Simulation summary

Task: estimate the derived from AMSET without the carriers' screening of phonons (r2SCAN's bands fitted to HSE06's, with spin-orbit coupling), and from the phonons' Boltzmann equation (r2SCAN) result for wurtzite-stannite CdCu$_2$GeS$_4$.
Answer: peak n-type ZT at 600 K with the lattice thermal conductivity scaled from 300 K 0.16

Q: What does r2SCAN give for LiAl$_2$NbO$_6$ (lithium aluminum niobium oxide) (R3, rhombohedral)?
A: The crystal density is 4.37 g/cm3, the signed distance to the hull of all other phases (positive above) is 72 meV atom⁻¹ and the cohesive energy of the solid is 6.21 eV per atom.

Task: estimate the r2SCAN+rVV10 result for Pd2GaTe (Pmmn).
Answer: formation enthalpy -0.43 eV per atom

Q: What does HSE06, on the structure from r2SCANh, of the electrons alone, at long wavelengths give for CsSbTeO6 (Imma)?
A: The refractive index n (HSE06) is 1.850 and the HSE06 birefringence is 0.005.

Q: What does r2SCAN+rVV10 give for a (010) slab of SrPt$_2$As$_2$ (strontium platinum arsenide) (P2$_1$/c, monoclinic)?
A: The WF is 4.01 eV.

Task: estimate the r2SCAN+rVV10 result for SbTeSe$_4$ (P$\bar{1}$, triclinic).
Answer: crystal density 4.82 g/cm3, signed distance to the hull of all other phases (positive above) 141 meV atom⁻¹ and cohesive energy of the solid 2.67 eV per atom

Q: What does r2SCANh give for AlAgGeSe$_4$ (I$\bar{4}$, tetragonal) (remark: without LO-TO splitting)?
A: The highest-frequency Γ mode without LO–TO splitting is 367 cm-1.

Task: estimate the r2SCAN result for Y3Mg5 (Cmmm).
Answer: calculated bandgap 0.00 eV

Q: What does r2SCAN+U give for Ca$_6$MnScB$_6$O$_{18}$ (P$\bar{1}$, triclinic)?
A: The formation enthalpy is -3.10 eV per atom.

Task: estimate the r2SCANh result for InAl$_7$N$_8$ (indium aluminum nitride) (Cm, monoclinic).
Answer: ε$_{inf}$ 4.35, minimum optical phonon frequency at q = 0 149 cm-1 and highest Γ-point phonon frequency including LO–TO splitting 895 cm-1

Task: estimate the r2SCAN result for ErIrGe (erbium iridium germanide) (Pnma, orthorhombic).
Answer: formation enthalpy -1.02 eV per atom

Task: estimate the r2SCAN+rVV10 result for Ni2MnTe3 (P63/mmc).
Answer: median-to-maximum ratio of the plasma frequencies along the three principal axes 0.94, solar absorptivity of a planar surface 47 %, visible light transmittance of a film 10 nm thick 31 %, plasmonic quality factor −ε$_1$/ε$_2$ at 633 nm 0.03, reflectance at 633 nm 53 % and reflectance contrast between polarisations at 633 nm 1 points